Calculated properties

We ran GGA-PBEsol on tetragonal Al6CuTi (P4/mmm) and found that its density of states within about 0.4 eV of the Fermi level is 0.513 states/eV per atom.
We ran BEEF-vdW on PdTl2 (I4/mcm) and found that its density of states within about 0.4 eV of the Fermi level is 0.425 states/eV per atom.
We ran HSE06 on Ta substituting for V (site 1 of 3) in V5Ni (C2/m) (1 in 20) and found that its density of states within about 0.4 eV of the Fermi level is 0.757 states/eV per atom.
When tetragonal Nb4Ta3N7 (I4/mmm) is calculated with vdW-DF-cx, the density of states within about 0.4 eV of the Fermi level is 0.442 states/eV per atom.
We ran HSE06 on a neutral tantalum vacancy defect (11-fold site) in a sheet of Ta2Te3 (30-atom cell) and found that its density of states within about 0.4 eV of the Fermi level is 0.270 states/eV per atom.
We ran SG4 on a neutral Hf vacancy (next to 12 Al and 4 Hf) in Hf3NbAl8 (R3m) (48-atom cell) and found that its density of states within about 0.4 eV of the Fermi level is 0.432 states/eV per atom.
When germanium on the indium site in tetragonal InRh4NbMg2 (P4/mmm) (1 in 4) is calculated with GGA-PBEsol, the density of states within about 0.4 eV of the Fermi level is 0.399 states/eV per atom.
When zinc on the aluminum site in hexagonal Al2Ni3Sr (P6/mmm) (1 in 12) is calculated with r²SCAN, the density of states within about 0.4 eV of the Fermi level is 0.423 states/eV per atom.
When trigonal Al3Pt2Y (P-3m1) is calculated with HSE06 (remark: doubtful), the density of states within about 0.4 eV of the Fermi level is 0.301 states/eV per atom.
We ran HSE06 on Sb substituting for Te (next to 3 Ti) in TiMnTe4 (P-3m1) (1 in 16) and found that its density of states within about 0.4 eV of the Fermi level is 0.331 states/eV per atom, its spin polarisation near the Fermi level is 48.46 %, its net spin moment of the cell is 11.87 μB and its largest spin moment on one atom is 4.000 μB.
When a neutral carbon interstitial defect in cubic GaNi2Mg3 (Fd-3m) (24-atom cell) is calculated with LDA, the density of states within about 0.4 eV of the Fermi level is 0.425 states/eV per atom.
When tetragonal Au4Pd4Pt (I4/mmm) is calculated with SCAN+rVV10, the density of states within about 0.4 eV of the Fermi level is 0.903 states/eV per atom.
We ran GGA-PBEsol on tantalum on the yttrium site in tetragonal NiRuY2 (P4/mmm) (1 in 16) and found that its density of states within about 0.4 eV of the Fermi level is 0.506 states/eV per atom.
When zirconium on the tungsten site in tetragonal Mo3WTa (I4mm) (1 in 5) is calculated with HSE06, the density of states within about 0.4 eV of the Fermi level is 0.345 states/eV per atom.
When orthorhombic Cu5CoY6 (Immm) is calculated with r²SCAN, the density of states within about 0.4 eV of the Fermi level is 0.662 states/eV per atom.
We ran r²SCAN on Ba2SrReO6 (I4/m) and found that its density of states within about 0.4 eV of the Fermi level is 0.333 states/eV per atom, its spin polarisation near the Fermi level is 85.56 % and its largest spin moment on one atom is 0.542 μB.